Computed values

[DFT-r2SCAN] Sr4CuAsS3 (P63/mmc): net magnetization = 0.00 μB per atom
[DFT-r2SCAN] CaAlCrO4 (P2_1/m, no. 11): calculated electronic band gap = 2.51 eV
[r2SCAN+U] BaCrO4 (barium chromate) (Pnma, no. 62), (210)-oriented surface, no spin: surface energy = 0.36 J/m²
[DFT-r2SCAN] Hf6Ge4Si4SbTe (Pmm2, no. 25): E_f = -0.63 eV/atom